Computed values

Calculations on CdMg$_4$STe$_4$ (#44) with PBE yield an atomic volume of 32.2 Å3/atom.